PET-OMat-S (machine-learned potential) run on HfMoVS6 (P312) (remark: doubtful: it includes the strain energy of another functional's geometry) finished: ΔHf = -0.9 eV atom⁻¹
PET-OMat-S (machine-learned potential) run on YbRu2O4 (P2/m) finished: V/N = 13 Å3/atom